Computed values

* orthorhombic Al8Co4Sc in #71, Cd at the Al position (next to 5 Al, 4 Co and 1 Sc), 1 in 16: r2SCAN meta-GGA density of states within about 0.4 eV of the Fermi level 0.653 states/eV per atom
* hexagonal tungsten(IV) selenide (WSe2) in #187, neutral W-site vacancy (site 3 of 3), 36-atom cell, Se-rich: MACE-MPA-0 (machine-learned potential) (remark: doubtful: it includes the strain energy of another functional's geometry) defect formation energy 1.23 eV